Calculated properties

Task: estimate the r²SCAN result for hexagonal ZrCr6Ge6 [#191] (-0.75% [0001] uniaxial strain).
Answer: average DOS within approximately ±0.4 eV of the Fermi level 0.738 states/eV per atom, strain energy per atom 0.975 meV atom⁻¹ and applied uniaxial stress (σ > 0 for tension) -2.988 GPa

Task: estimate the GGA-PBEsol result for trigonal ZrTaNb [#156].
Answer: lowest q = 0 optical phonon frequency ν_opt (minus sign if imaginary) 104.8 cm⁻¹

Q: What does MACE-MPA-0 (machine-learned potential) give for tetragonal Ag2TlO4 [#88]?
A: The formation enthalpy is -0.41 eV per atom.

Q: What does HSE give for Cu2GaAlS4 [I-4] (+1.5% uniaxial strain along [110])?
A: The average Poisson strain is -0.422 %.